[SevenNet-l3i5 (machine-learned potential)] SiGe5N8 (Pm), +1.5% biaxial strain in the (001) plane: strain energy = 5.337 meV/atom, mean in-plane normal stress in the tension-positive convention = 4.616 GPa
[r2SCAN meta-GGA] BaSrTi2O6 (P4/mmm): electron band mass = 0.61 m_0
[MACE-MPA-0 (machine-learned potential)] RuCo3GeSi3 (R3, No. 146): K_0 = 212 GPa
[DFT-LDA] ordered ZrS1.25Se0.75, atomically thin sheet, +3.2% biaxial strain in its plane: hole eff. mass (directional harmonic avg.) = 0.219 m_0
[DFT (PBE)] MgGe2SiO5 (P3m1, No. 156), at 0.5 GPa: calculated direct gap E_g,dir = 0.462 eV
[rev-vdW-DF2] ScB2N3 (C2/m, No. 12): ΔE_f = -1.26 eV per atom
[DFT-LDA] ZnMg6S7 (I-4m2, No. 119): calculated band gap = 2.99 eV
[DFT-LDA] Ta2Nb4C3 (C2/m), C2/m order with 50% unlike pairs: near-Fermi-level density of states (DOS, window half-width ≈ 0.2 eV) = 0.340 states/eV per atom